DFT results

According to PW91, ZrTiSi2 (Pmc2_1) (remark: doubtful: it includes the strain energy of another functional's geometry) has a formation enthalpy of -0.8 eV/atom. At the PBE0@PBE level, W4Se7Te (P3m1) (-3% biaxial strain parallel to (0001)) shows a theoretical bandgap of 1.8 eV. According to LDA, Sc2AlN3 (C2/m) (remark: doubtful: the gap is so narrow that the bands may be inverted) has a hole conductivity effective mass (directional harmonic mean) of 0.402 m_e. At the HSE06@PBE level, RbLiSr2Cl6 (P4/mmm) (under 3 GPa) shows a theoretical minimum vertical band gap of 5.520 eV. According to vdW-DF-cx, MoTiTe4 (P4/mmm) (-1.5% biaxial strain in the (001) plane) has a near-Fermi-level density of states (DOS, window half-width ≈ 0.2 eV) of 1.190 states/eV per atom, a spin polarization near the Fermi level of -4.85 % and a maximum site-projected spin moment of 1.063 Bohr magnetons. According to r²SCAN, SnPb2SiGe4 (Amm2) (+1.5% biaxial strain parallel to (010)) (remark: doubtful: the average over energy may be far from the value at the Fermi level itself, and can even change the other way) has a near-Fermi-level density of states (DOS, window half-width ≈ 0.2 eV) of 0.085 states/eV per atom. According to GGA-PBEsol, YF3 (Pnma) has a theoretical bandgap of 7.4 eV. At the HSE06@PBE level, Cs4InNbBr12 (R-3m) shows a theoretical bandgap of 2.0 eV. According to PET-MAD-S 1.6 (machine-learned potential), a 2D sheet of Mo2ReS3Se3 (-0.75% in-plane biaxial strain) has a strain energy per atom of 1.610 meV per atom and a mean in-plane 2D stress (positive = tensile) of -1.121 N/m. According to GGA-PBEsol, Fe2PtNi (P4/mmm) has a V/N of 12 Å^3/atom. At the rev-vdW-DF2 level, Ba2YNbO6 (Fm-3m) (+1% biaxial strain parallel to (111)) (remark: doubtful: the result may have an error that comes from the set-up or the analysis) shows an electron band mass of 0.66 m_e. At the HSE level, ZnCdHfGeO6 (R3) shows a theoretical minimum vertical band gap of 4.031 eV.